Calculated properties

Crystal, Space group, System, Functional, Remark, Result
α-cristobalite SiO2(101) surface with 4.9 single silanol groups per nm², -, "band of the Hf-O stretch of OH bonded to Hf (mixed with the bend of OH bonded to Hf; the higher in wavenumber of 2 such; one mode per cell) at the reacting site before the step Hf-O-H* + HfCl4 → Hf-O-HfCl3* + HCl (earlier: HfCl4 binds at O-H and loses Cl as HCl, then H2O replaces the grafted group's Cl with OH, releasing HCl (three times)), 1.6 nm² supercell", rev-vdW-DF2, "not checked against measurements; less sure, as it couples to atoms that were held", out-of-plane IR intensity per cell 0.7 km/mol
wurtzite AlN, P63mc, "Si_Al-Ca_Al, net charge 0 e", r²SCAN, -, atoms-in-molecules (AIM) charge of one nitrogen atom 3.4 Å from the defect's center -2.40 e; atoms-in-molecules (AIM) charge of one nitrogen atom 3.6 Å from the defect's center -2.31 e; atoms-in-molecules (AIM) charge of one aluminum atom 4.0 Å from the defect's center 2.40 e; q_Bader(Al) averaged over 3 atoms 4.1 Å from the defect center 2.40 e; atoms-in-molecules (AIM) charge of one aluminum atom 4.2 Å from the defect's center 2.40 e; atoms-in-molecules (AIM) charge of one aluminum atom 4.7 Å from the defect's center 2.40 e